First-principles data

Crystal	Space group	Theory	Result
Cs2BaThSe4	P2/m	r²SCAN+rVV10	band centre from the valence band top (filled shells, Th 5f) -0.78 eV; electrons per atom (filled shells, Se 4p) 5.0; band centre from the valence band top (filled shells, Se 4p) -1.15 eV
TlBaAsS₄	P2₁/m, no. 11	r²SCAN+rVV10	band centre from the valence band top (filled shells, As 4s) -12.68 eV; electrons per atom (filled shells, As 4p) 2.8; electrons per atom (filled shells, S 3p) 4.7; band centre from the valence band top (filled shells, S 3p) -1.70 eV
Cs₈Ga₁₁Cl	R3̄c, no. 167	r2SCAN	band centre from the valence band top (filled shells, Cl 3p) -4.30 eV
Rb2SrThS4	P2/m	r²SCAN+rVV10	band centre from the valence band top (filled shells, S 3p) -1.15 eV
K₃PbIn₃I₈	R3̄m, no. 166	r²SCAN+rVV10	band centre from the valence band top (filled shells, In 5s) -2.53 eV; electrons per atom (filled shells, In 5p) 0.9; electrons per atom (filled shells, I 5p) 5.4; band centre from the valence band top (filled shells, I 5p) -1.85 eV
Ba₂Cu₂US₅	C2/m, no. 12	r2SCAN	band centre from the valence band top (filled shells, U 5f) -0.96 eV; electrons per atom (filled shells, S 3p) 5.0; band centre from the valence band top (filled shells, S 3p) -3.51 eV
Pb₃Po₂I₂	C2/m, no. 12	r²SCAN+rVV10	band centre from the valence band top (filled shells, I 5p) -2.63 eV
CsLiNpBr₆	P3̄1c, no. 163	r²SCAN+U	band centre from the valence band top (filled shells, Br 4p) -1.08 eV
TlMnH₂Cl₈	C2/m, no. 12	r²SCAN+U+rVV10	band centre from the valence band top (filled shells, H 1s) -5.54 eV; electrons per atom (filled shells, Cl 3p) 5.4; band centre from the valence band top (filled shells, Cl 3p) -1.96 eV
Rb₂NpSbTe₄	P2/m, no. 10	r²SCAN+rVV10	band centre from the valence band top (filled shells, Sb 5s) -8.62 eV; electrons per atom (filled shells, Sb 5p) 2.6; electrons per atom (filled shells, Te 5s) 1.8; band centre from the valence band top (filled shells, Te 5s) -10.51 eV; electrons per atom (filled shells, Te 5p) 4.7; band centre from the valence band top (filled shells, Te 5p) -1.95 eV
Na₂Ga₂As₃	P2₁/c, no. 14	r2SCAN	band centre from the valence band top (filled shells, As 4p) -2.11 eV
SrLaCuTe₂S	Cmcm, no. 63	r²SCAN+rVV10	band centre from the valence band top (filled shells, Te 5s) -10.49 eV; electrons per atom (filled shells, Te 5p) 4.8; band centre from the valence band top (filled shells, Te 5p) -2.06 eV; electrons per atom (filled shells, S 3p) 5.0; band centre from the valence band top (filled shells, S 3p) -3.23 eV
Rb₃PbGe₂Cl₉	P3̄m1, no. 164	r²SCAN+rVV10	band centre from the valence band top (filled shells, Ge 4s) -7.07 eV; electrons per atom (filled shells, Ge 4p) 1.6; electrons per atom (filled shells, Cl 3p) 5.5; band centre from the valence band top (filled shells, Cl 3p) -3.97 eV
Cs₂Mg₃GeAs₄	C222, no. 21	r²SCAN+rVV10	band centre from the valence band top (filled shells, As 4s) -9.75 eV; electrons per atom (filled shells, As 4p) 4.5; band centre from the valence band top (filled shells, As 4p) -1.63 eV
SnTe	Pnma, no. 62	r²SCAN+rVV10	band centre from the valence band top (filled shells, Te 5p) -2.71 eV
La₂CuS₄	P2₁/c, no. 14	r2SCAN	band centre from the valence band top (filled shells, S 3p) -2.86 eV